Computed values

Crystal & Space group & Method & Result \\
\hline
YNiBeC & P4/nmm & r²SCAN & formation energy -0.25 eV/atom \\
Y4ON3 & Pm-3m & r2SCAN+rVV10 & volume 14.3 Å³/atom \\
ordered Mg$_{0.5}$Zn$_{0.5}$O & P3m1 & r²SCAN & bulk modulus 137 GPa \\
Rb3VO4 & P21/m & r²SCAN & electron self-trapping energy 0.76 eV; depth of the self-trapped electron's level 1.82 eV; depth of the level of an electron self-trapped on V 1.82 eV \\